| Formula | Symmetry | Method | Result |
|---|---|---|---|
| Sr3Zn4Sn4 | Immm | r2SCAN meta-GGA | reflectance (450 nm) 47 %; reflectance (550 nm) 46 %; reflectance (633 nm) 53 %; reflectance (650 nm) 54 % |
| Ba2SnGe2 | Cmmm | r2SCAN meta-GGA | elastic constant (C11) 69.2 GPa; elastic constant (C12) 25.3 GPa; elastic constant (C13) 25.5 GPa; elastic constant (C22) 60.6 GPa; elastic constant (C23) 18.7 GPa; elastic constant (C33) 80.3 GPa |